Simulation summary

elemental silicon (Si), substitutional zinc atom adjacent to iron at an interstitial site (Zn_Si–Feᵢ), charge -1, spin 3/2, about C3v symmetry, nucleus: Si with 4 Si at 2.34 to 2.37 Å, 4.44 Å from the atom with the most spin, mean of 6 alike by PBEsol on HSE06 geometries (remark: the isotropic part lacks core polarization) → Fermi-contact hyperfine coupling a for silicon-29 -2.60 MHz, anisotropic ²⁹Si hyperfine constant b (A∥ = a + 2b) -0.57 MHz